Computed values

At the scalar-relativistic r2SCAN level, an isolated pair of neutral H and Ir atoms (lowest electronic state found, classical scattering by the repulsive part of the potential, H striking Ir at rest, by laboratory energy) (remark: not checked against measurements) shows a −(1/N)(dE/dx)_n at E = 101 eV of 1.22 eV Å², a −(1/N)(dE/dx)_n at E = 302 eV of 1.85 eV Å², a −(1/N)(dE/dx)_n at E = 1005 eV of 2.41 eV Å² and a −(1/N)(dE/dx)_n at E = 3016 eV of 2.67 eV Å².
According to scalar-relativistic r2SCAN, a free pair of neutral lithium and oxygen atoms (stationary Li atom bombarded by O at the stated lab energy, classical treatment, repulsive wall only, lowest state found) (remark: not checked against measurements) has a −(1/N)(dE/dx)_n at E = 331 eV of 112 eV Å², a −(1/N)(dE/dx)_n at E = 992 eV of 147 eV Å², a −(1/N)(dE/dx)_n at E = 3305 eV of 171 eV Å² and a −(1/N)(dE/dx)_n at E = 9916 eV of 148 eV Å².
According to scalar-relativistic r2SCAN, a free pair of neutral calcium and krypton atoms (stationary Ca atom bombarded by Kr at the stated lab energy, classical treatment, repulsive wall only, lowest state found) (remark: not checked against measurements) has a −(1/N)(dE/dx)_n at E = 309 eV of 605 eV Å², a −(1/N)(dE/dx)_n at E = 927 eV of 1030 eV Å², a −(1/N)(dE/dx)_n at E = 3091 eV of 1640 eV Å² and a −(1/N)(dE/dx)_n at E = 9273 eV of 2380 eV Å².
According to scalar-relativistic r2SCAN, a free pair of neutral arsenic and yttrium atoms (stationary As atom bombarded by Y at the stated lab energy, classical treatment, repulsive wall only, lowest state found) (remark: not checked against measurements) has a −(1/N)(dE/dx)_n at E = 219 eV of 494 eV Å², a −(1/N)(dE/dx)_n at E = 656 eV of 901 eV Å², a −(1/N)(dE/dx)_n at E = 2187 eV of 1590 eV Å² and a −(1/N)(dE/dx)_n at E = 6560 eV of 2540 eV Å².
At the scalar-relativistic r2SCAN level, a free pair of neutral scandium and iodine atoms (stationary Sc atom bombarded by I at the stated lab energy, classical treatment, repulsive wall only, lowest state found) (remark: not checked against measurements) shows a −(1/N)(dE/dx)_n at E = 382 eV of 734 eV Å², a −(1/N)(dE/dx)_n at E = 1147 eV of 1310 eV Å², a −(1/N)(dE/dx)_n at E = 3823 eV of 2180 eV Å² and a −(1/N)(dE/dx)_n at E = 11469 eV of 3290 eV Å².
At the scalar-relativistic r2SCAN level, a free pair of neutral germanium and zirconium atoms (stationary Ge atom bombarded by Zr at the stated lab energy, classical treatment, repulsive wall only, lowest state found) (remark: not checked against measurements) shows a −(1/N)(dE/dx)_n at E = 226 eV of 488 eV Å², a −(1/N)(dE/dx)_n at E = 677 eV of 899 eV Å², a −(1/N)(dE/dx)_n at E = 2256 eV of 1610 eV Å² and a −(1/N)(dE/dx)_n at E = 6768 eV of 2590 eV Å².
At the scalar-relativistic r2SCAN level, a free pair of neutral sulfur and germanium atoms (stationary Ge atom bombarded by S at the stated lab energy, classical treatment, repulsive wall only, lowest state found) (remark: not checked against measurements) shows a −(1/N)(dE/dx)_n at E = 144 eV of 205 eV Å², a −(1/N)(dE/dx)_n at E = 432 eV of 358 eV Å², a −(1/N)(dE/dx)_n at E = 1441 eV of 615 eV Å² and a −(1/N)(dE/dx)_n at E = 4324 eV of 873 eV Å².
According to scalar-relativistic r2SCAN, an isolated system of two neutral hafnium atoms (lowest electronic state found, classical scattering by the repulsive part of the potential, Hf striking Hf at rest, by laboratory energy) (remark: not checked against measurements) has a −(1/N)(dE/dx)_n at E = 200 eV of 503 eV Å², a −(1/N)(dE/dx)_n at E = 600 eV of 1010 eV Å², a −(1/N)(dE/dx)_n at E = 2000 eV of 2060 eV Å² and a −(1/N)(dE/dx)_n at E = 6000 eV of 3700 eV Å².
At the scalar-relativistic r2SCAN level, a free pair of neutral helium and niobium atoms (stationary He atom bombarded by Nb at the stated lab energy, classical treatment, repulsive wall only, lowest state found) (remark: not checked against measurements) shows a −(1/N)(dE/dx)_n at E = 2421 eV of 314 eV Å², a −(1/N)(dE/dx)_n at E = 7263 eV of 469 eV Å², a −(1/N)(dE/dx)_n at E = 24211 eV of 613 eV Å² and a −(1/N)(dE/dx)_n at E = 72634 eV of 633 eV Å².
At the scalar-relativistic r2SCAN level, an isolated pair of neutral C and Cd atoms (lowest electronic state found, classical scattering by the repulsive part of the potential, Cd striking C at rest, by laboratory energy) (remark: not checked against measurements) shows a −(1/N)(dE/dx)_n at E = 1036 eV of 469 eV Å², a −(1/N)(dE/dx)_n at E = 3108 eV of 815 eV Å², a −(1/N)(dE/dx)_n at E = 10359 eV of 1330 eV Å² and a −(1/N)(dE/dx)_n at E = 31078 eV of 1740 eV Å².
At the scalar-relativistic r2SCAN level, an isolated pair of neutral Lu and Hf atoms (lowest electronic state found, classical scattering by the repulsive part of the potential, Lu striking Hf at rest, by laboratory energy) (remark: not checked against measurements) shows a −(1/N)(dE/dx)_n at E = 198 eV of 498 eV Å², a −(1/N)(dE/dx)_n at E = 594 eV of 1000 eV Å², a −(1/N)(dE/dx)_n at E = 1980 eV of 2030 eV Å² and a −(1/N)(dE/dx)_n at E = 5941 eV of 3640 eV Å².
According to scalar-relativistic r2SCAN, a free pair of neutral phosphorus and vanadium atoms (stationary P atom bombarded by V at the stated lab energy, classical treatment, repulsive wall only, lowest state found) (remark: not checked against measurements) has a −(1/N)(dE/dx)_n at E = 264 eV of 384 eV Å², a −(1/N)(dE/dx)_n at E = 793 eV of 692 eV Å², a −(1/N)(dE/dx)_n at E = 2645 eV of 1070 eV Å² and a −(1/N)(dE/dx)_n at E = 7934 eV of 1430 eV Å².
At the scalar-relativistic r2SCAN level, an isolated pair of neutral Li and Ba atoms (lowest electronic state found, classical scattering by the repulsive part of the potential, Ba striking Li at rest, by laboratory energy) (remark: not checked against measurements) shows a −(1/N)(dE/dx)_n at E = 2079 eV of 480 eV Å², a −(1/N)(dE/dx)_n at E = 6236 eV of 728 eV Å², a −(1/N)(dE/dx)_n at E = 20788 eV of 1010 eV Å² and a −(1/N)(dE/dx)_n at E = 62363 eV of 1200 eV Å².
According to scalar-relativistic r2SCAN, a free pair of neutral manganese and selenium atoms (stationary Se atom bombarded by Mn at the stated lab energy, classical treatment, repulsive wall only, lowest state found) (remark: not checked against measurements) has a −(1/N)(dE/dx)_n at E = 170 eV of 309 eV Å², a −(1/N)(dE/dx)_n at E = 509 eV of 576 eV Å², a −(1/N)(dE/dx)_n at E = 1696 eV of 1000 eV Å² and a −(1/N)(dE/dx)_n at E = 5087 eV of 1500 eV Å².
At the scalar-relativistic r2SCAN level, an isolated pair of neutral Br and Nb atoms (lowest electronic state found, classical scattering by the repulsive part of the potential, Nb striking Br at rest, by laboratory energy) (remark: not checked against measurements) shows a −(1/N)(dE/dx)_n at E = 216 eV of 514 eV Å², a −(1/N)(dE/dx)_n at E = 649 eV of 954 eV Å², a −(1/N)(dE/dx)_n at E = 2163 eV of 1670 eV Å² and a −(1/N)(dE/dx)_n at E = 6488 eV of 2650 eV Å².
At the scalar-relativistic r2SCAN level, a free pair of neutral sulfur and iodine atoms (stationary S atom bombarded by I at the stated lab energy, classical treatment, repulsive wall only, lowest state found) (remark: not checked against measurements) shows a −(1/N)(dE/dx)_n at E = 496 eV of 735 eV Å², a −(1/N)(dE/dx)_n at E = 1488 eV of 1300 eV Å², a −(1/N)(dE/dx)_n at E = 4958 eV of 2170 eV Å² and a −(1/N)(dE/dx)_n at E = 14875 eV of 3110 eV Å².
According to scalar-relativistic r2SCAN, a free pair of neutral tungsten and gold atoms (stationary Au atom bombarded by W at the stated lab energy, classical treatment, repulsive wall only, lowest state found) (remark: not checked against measurements) has a −(1/N)(dE/dx)_n at E = 193 eV of 529 eV Å², a −(1/N)(dE/dx)_n at E = 580 eV of 1070 eV Å², a −(1/N)(dE/dx)_n at E = 1933 eV of 2140 eV Å² and a −(1/N)(dE/dx)_n at E = 5800 eV of 3790 eV Å².
According to scalar-relativistic r2SCAN, a free pair of neutral selenium and tellurium atoms (stationary Te atom bombarded by Se at the stated lab energy, classical treatment, repulsive wall only, lowest state found) (remark: not checked against measurements) has a −(1/N)(dE/dx)_n at E = 162 eV of 385 eV Å², a −(1/N)(dE/dx)_n at E = 486 eV of 722 eV Å², a −(1/N)(dE/dx)_n at E = 1619 eV of 1340 eV Å² and a −(1/N)(dE/dx)_n at E = 4857 eV of 2100 eV Å².
According to scalar-relativistic r2SCAN, a free pair of neutral technetium and indium atoms (stationary In atom bombarded by Tc at the stated lab energy, classical treatment, repulsive wall only, lowest state found) (remark: not checked against measurements) has a −(1/N)(dE/dx)_n at E = 185 eV of 481 eV Å², a −(1/N)(dE/dx)_n at E = 556 eV of 909 eV Å², a −(1/N)(dE/dx)_n at E = 1853 eV of 1710 eV Å² and a −(1/N)(dE/dx)_n at E = 5558 eV of 2810 eV Å².
According to scalar-relativistic r2SCAN, a free pair of neutral gallium and lutetium atoms (stationary Lu atom bombarded by Ga at the stated lab energy, classical treatment, repulsive wall only, lowest state found) (remark: not checked against measurements) has a −(1/N)(dE/dx)_n at E = 140 eV of 254 eV Å², a −(1/N)(dE/dx)_n at E = 420 eV of 483 eV Å², a −(1/N)(dE/dx)_n at E = 1398 eV of 918 eV Å² and a −(1/N)(dE/dx)_n at E = 4195 eV of 1550 eV Å².
At the scalar-relativistic r2SCAN level, a free pair of neutral selenium and hafnium atoms (stationary Hf atom bombarded by Se at the stated lab energy, classical treatment, repulsive wall only, lowest state found) (remark: not checked against measurements) shows a −(1/N)(dE/dx)_n at E = 144 eV of 293 eV Å², a −(1/N)(dE/dx)_n at E = 433 eV of 559 eV Å², a −(1/N)(dE/dx)_n at E = 1442 eV of 1050 eV Å² and a −(1/N)(dE/dx)_n at E = 4327 eV of 1760 eV Å².
According to scalar-relativistic r2SCAN, a free pair of neutral cadmium and tellurium atoms (stationary Cd atom bombarded by Te at the stated lab energy, classical treatment, repulsive wall only, lowest state found) (remark: not checked against measurements) has a −(1/N)(dE/dx)_n at E = 214 eV of 577 eV Å², a −(1/N)(dE/dx)_n at E = 641 eV of 1140 eV Å², a −(1/N)(dE/dx)_n at E = 2135 eV of 2170 eV Å² and a −(1/N)(dE/dx)_n at E = 6405 eV of 3530 eV Å².
At the scalar-relativistic r2SCAN level, a free pair of neutral silicon and barium atoms (stationary Ba atom bombarded by Si at the stated lab energy, classical treatment, repulsive wall only, lowest state found) (remark: not checked against measurements) shows a −(1/N)(dE/dx)_n at E = 120 eV of 158 eV Å², a −(1/N)(dE/dx)_n at E = 361 eV of 269 eV Å², a −(1/N)(dE/dx)_n at E = 1205 eV of 438 eV Å² and a −(1/N)(dE/dx)_n at E = 3614 eV of 621 eV Å².